First-principles data

## AlBN$_{2}$ (P3m1), at p = 10 GPa
PBE results
lowest optical phonon at the zone centre (negative if imaginary): 155.0 cm⁻¹
mean electronic relative permittivity: 4.774

## MnO$_{3}$Sb (P6$_{3}$/mmc)
SevenNet-l3i5 (machine-learned potential) results
bulk modulus: 136 GPa

## Na3As-type AsRb$_{3}$ (P6$_{3}$/mmc), (0001)-plane biaxial strain: +2%
r2SCAN results
remark: without LO-TO splitting
highest zone-center phonon frequency: 105 cm⁻¹

## InGa3Al2As6 (P3m1), +1% biaxial strain in the (11-20) plane
r2SCAN results
mean electron effective mass: 0.07 electron masses

## Se$_{3}$W (P4/ncc), (001)-plane biaxial strain: -0.5%
r²SCAN+D3(BJ) results
lattice constant a: 6.144 Å
lattice constant c: 12.06 Å
density: 6.140 g/cm³
mean distance to the nearest neighbour: 2.342 Å
shortest distance from W to its first shell of neighbours: 2.238 Å
longest distance from W to its first shell of neighbours: 2.446 Å

## ordered In$_{0.5}$Al$_{0.5}$P (P3m1), P3m1 configuration, 33% heteroatomic pairs
PBEsol results
density: 3.708 g/cm³
mean distance to the nearest neighbour: 2.418 Å
lattice constant a: 4.009 Å
lattice constant c: 19.66 Å

## ordered YSc$_{0.5}$In$_{0.5}$N$_{2}$ (R3m)
HSE03 results
calculated smallest direct gap: 2.332 eV

## MoReS$_{3}$Se, two-dimensional structure, uniaxially strained by -0.75% along a shortest lattice vector
PBEsol results
remark: doubtful
work function: 4.62 eV

## Er1 Fe10 Si2 (Immm, no. 71)
PBE results
volume: 12.5 Å³ per atom

## Be$_{2}$PtRu (P4/mmm), at p = 6 GPa
PBEsol results
lowest optical phonon at the zone centre (negative if imaginary): 121.7 cm⁻¹

## Cu$_{9}$Ni (P-6m2), uniaxial strain ∥ [11-20]: +1%
MACE-MPA-0 (machine-learned potential) results
energy relative to the unstrained cell: 0.467 meV/atom
uniaxial stress, positive in tension: 1.228 GPa

## Ga$_{2}$InO$_{6}$Sc (R3), (0001)-plane biaxial strain: -1.5%
PBE results
remark: doubtful
hole mass (harmonic mean over directions): 1.931 m_e

## SSeTi (C2/m)
PBE+D3(BJ) results
volume: 19.3 Å³ per atom

## Mo$_{2}$S$_{8}$SnTi (C2/m), uniaxial strain ∥ [100]: +1.5%
PBEsol results
longest distance from Mo to its first shell of neighbours: 2.412 Å
mean transverse strain: -0.288 %

## BaCuH$_{3}$ (Pm-3m)
SevenNet-0 (machine-learned potential) results
shear modulus (Hill average): 14.87 GPa
Young's modulus (Hill average): 41.19 GPa
elastic constant C11: 66.52 GPa
elastic constant C12: 56.23 GPa
elastic constant C44: 29.18 GPa
Poisson's ratio (Hill average): 0.385

## ordered Si$_{0.5}$Ge$_{0.5}$ (R-3m), at the lattice parameters of SiSn
optB88-vdW results
remark: doubtful
density of states within about 0.2 eV of the Fermi level: 0.054 states/eV per atom

## As2 Br2 Ti1 Zr1, two-dimensional (2D) nanosheet
PBE results
remark: doubtful
density of states within about 0.2 eV of the Fermi level: 0.354 states/eV per atom

## L1₁-ordered CuPt, uniaxial strain ∥ [0001]: -2%
PET-OMat-S (machine-learned potential) results
volume: 13.8 Å³ per atom

## AgGeLi$_{2}$ (Fm-3m)
LDA results
elastic constant C44: 63.15 GPa
Poisson's ratio (Hill average): 0.313

## LiFeN (P63mc), +0.75% uniaxial strain along [0001]
HSE06 results
calculated band gap: 0.95 eV

## GaBAsSb (R3m)
r²SCAN+rVV10 results
density of states within about 0.2 eV of the Fermi level: 0.333 states/eV per atom
mean Fermi velocity: 9.470 10⁵ m/s

## PtSe$_{8}$Sn$_{2}$Zr, two-dimensional structure, ε$_{biax}$ = +1.5% in plane
PET-OMAD-S (machine-learned potential) results
energy relative to the unstrained cell: 3.768 meV/atom
mean in-plane stress, positive in tension: 0.964 N/m

## B2 CuTi (Pm-3m)
r2SCAN results
remark: doubtful
net magnetic moment: 0.47 μB per atom

## Ti2CoCu (P4/mmm)
WC results
density of states within about 0.2 eV of the Fermi level: 1.234 states/eV per atom
spin polarisation near the Fermi level: 2.40 %

## perovskite CrLuO$_{3}$, +3% (001) biaxial strain, out-of-plane dimension fixed
PET-OMat-S (machine-learned potential) results
remark: not the ground state
energy relative to the unstrained cell: 25.24 meV/atom
mean in-plane stress, positive in tension: 11.42 GPa

## AgGaMgPt (F-43m), at p = 2 GPa
TPSS results
density of states within about 0.2 eV of the Fermi level: 0.312 states/eV per atom
mean Fermi velocity: 10.44 10⁵ m/s

## Ni$_{3}$O$_{6}$Te (R3), +2% (0001) biaxial strain, out-of-plane dimension fixed
PBEsol results
mean distance to the nearest neighbour: 2.017 Å
shortest distance from Ni to its first shell of neighbours: 2.029 Å
longest distance from Ni to its first shell of neighbours: 2.155 Å

## MnFeCoNi (Pmm2), -0.8% biaxial strain in the (001) plane
MEAM (force field) results
volume: 11.4 Å³ per atom

## BiBr$_{6}$CuK$_{2}$ (Fm-3m), at p = 1 GPa
RPBE results
volume: 33.7 Å³ per atom

## PtSTe (P6$_{3}$mc)
LDA results
density of states within about 0.2 eV of the Fermi level: 0.533 states/eV per atom

## Co2Cu3Al3 (P-6m2), on the lattice of Ir2Cu3Al3
PBE results
net magnetic moment: 0.08 μB per atom

## In2GaN3 (I-4m2)
PET-OMat-S+D3(BJ) (machine-learned potential) results
bulk modulus: 140 GPa